First-principles data

## trigonal Al$_2$BAs$_3$ (P3m1), at 4.5 GPa
PBEsol+D3(BJ) results
calculated smallest direct gap: 0.572 eV

## monoclinic Rb$_2$KTlBr$_4$ (P2/m)
GGA-PBEsol results
static dielectric constant: 7.7

## trigonal GePb$_2$Te$_3$ (P-3m1), at 4 GPa
CAM-B3LYP results
calculated smallest direct gap: 3.126 eV

## cubic Mg$_3$ZnTe$_4$ (P-43m)
WC results
calculated smallest direct gap: 2.056 eV

## tetragonal WPtRh (P4/nmm)
GGA-PBEsol results
elastic constant C33: 447.6 GPa
elastic constant C44: 117.7 GPa
Poisson's ratio (Hill average): 0.320
longitudinal speed of sound in a polycrystal: 4.990 km/s
transverse speed of sound in a polycrystal: 2.567 km/s
elastic Debye temperature: 348.9 K

## monoclinic BaCa$_3$Zn$_4$Ge$_4$ (C2/m), -2.4% uniaxial strain along [001]
r²SCAN results
lattice constant a: 18.94 Å
lattice constant b: 4.322 Å
lattice constant c: 7.272 Å
density: 4.893 g/cm³
mean distance to the nearest neighbour: 2.701 Å
shortest distance from Ca to its first shell of neighbours: 3.141 Å

## orthorhombic CdZn$_2$Se$_3$ (Imm2), at 2 GPa
HISS results
calculated smallest direct gap: 2.502 eV

## trigonal Fe$_3$Al$_2$Ge (P-3m1)
r²SCAN results
remark: doubtful
net magnetic moment: 0.19 μB per atom

## tetragonal BaSrW$_2$O$_8$ (I-4m2)
HSE results
volume: 18.3 Å³ per atom

## trigonal In$_3$AlN$_3$P (P3m1)
GGA-PBEsol results
volume: 16.2 Å³ per atom

## cubic VRh$_2$Ga (Fm-3m)
PBEsol+DMFT results
largest lasting moment of a d shell in the paramagnet: 1.203 μB
largest instantaneous moment of a d shell: 2.104 μB
mass enhancement of the quasiparticles: 1.810

## trigonal CsGeSbI$_6$ (P312)
r2SCAN+D3(BJ) results
formation energy: -0.88 eV per atom